{"formula": "InAlSe2", "sg": "P4/mmm", "xc": "PET-OMat-S (machine-learned potential)", "elastic constant C44 [GPa]": 16.98, "Poisson's ratio (Hill average)": 0.312, "longitudinal speed of sound in a polycrystal [km/s]": 3.662, "transverse speed of sound in a polycrystal [km/s]": 1.914, "elastic Debye temperature [K]": 222.5}
{"formula": "Hg3Cd3SSe5", "sg": "P3m1", "xc": "r²SCAN", "elastic constant C44 [GPa]": 11.89, "Poisson's ratio (Hill average)": 0.376, "longitudinal speed of sound in a polycrystal [km/s]": 3.278, "transverse speed of sound in a polycrystal [km/s]": 1.460, "elastic Debye temperature [K]": 160.2}
{"formula": "CaIn2Bi", "sg": "P4/mmm", "xc": "PET-MAD-S 1.6 (machine-learned potential)", "elastic constant C44 [GPa]": 12.02, "Poisson's ratio (Hill average)": 0.325, "longitudinal speed of sound in a polycrystal [km/s]": 2.860, "transverse speed of sound in a polycrystal [km/s]": 1.457, "elastic Debye temperature [K]": 160.0}
{"formula": "Y2Pd6In", "sg": "P-3m1", "xc": "HSE06", "elastic constant C44 [GPa]": 8.67, "Poisson's ratio (Hill average)": 0.414}
{"formula": "tetragonal Cs2SnCl2At2", "sg": "I4/mmm", "xc": "PET-MAD-S 1.6 (machine-learned potential)", "elastic constant C44 [GPa]": 5.61, "Poisson's ratio (Hill average)": 0.253}
{"formula": "tetragonal BaPbIrGe2", "sg": "I4mm", "xc": "SevenNet-l3i5 (machine-learned potential)", "elastic constant C44 [GPa]": 18.22, "Poisson's ratio (Hill average)": 0.364, "longitudinal speed of sound in a polycrystal [km/s]": 3.252, "transverse speed of sound in a polycrystal [km/s]": 1.505, "elastic Debye temperature [K]": 173.7}
{"formula": "cubic ScTaMoIr", "sg": "F-43m", "case": "on the lattice of TiTaMoIr", "xc": "HSE06", "elastic constant C44 [GPa]": 97.19, "Poisson's ratio (Hill average)": 0.313, "longitudinal speed of sound in a polycrystal [km/s]": 5.508, "transverse speed of sound in a polycrystal [km/s]": 2.874, "elastic Debye temperature [K]": 383.6}
{"formula": "tetragonal CaHfN2", "sg": "I4_1/amd", "xc": "PET-MAD-S 1.6 (machine-learned potential)", "elastic constant C44 [GPa]": 19.04, "Poisson's ratio (Hill average)": 0.329}